[r2SCAN+rVV10] CsNaTcBr6 (P-31c, No. 163): m*_DOS (electrons) = 12 m_e, CB effective density of states at room temperature = 9.8e+20 cm⁻³, gap to the next-higher conduction band in the same spin channel = 0.00 eV, effective mass of a hole (m*_h) = 11 m_e, hole density-of-states effective mass = 6.9 m_e, effective density of states at the valence band edge at room temperature = 4.5e+20 cm⁻³
[r2SCAN+rVV10] CsGaThS4 (P21/m): m*_DOS (electrons) = 2.3 m_e, CB effective density of states at room temperature = 8.9e+19 cm⁻³, energy separation to the next conduction band = 0.43 eV, effective mass of a hole (m*_h) = 0.80 m_e, hole density-of-states effective mass = 2.1 m_e, effective density of states at the valence band edge at room temperature = 7.4e+19 cm⁻³
[r2SCAN] AgMgRhCl6 (P-31c): m*_DOS (electrons) = 7.2 m_e, CB effective density of states at room temperature = 4.8e+20 cm⁻³, energy separation to the next conduction band = 0.00 eV, effective mass of a hole (m*_h) = 3.0 m_e, hole density-of-states effective mass = 8.0 m_e, effective density of states at the valence band edge at room temperature = 5.7e+20 cm⁻³
[r2SCAN] phenacite (beryllium silicate): m*_DOS (electrons) = 0.51 m_e, CB effective density of states at room temperature = 9.2e+18 cm⁻³, energy separation to the next conduction band = 2.29 eV, effective mass of a hole (m*_h) = 3.7 m_e, hole density-of-states effective mass = 5.3 m_e, effective density of states at the valence band edge at room temperature = 3e+20 cm⁻³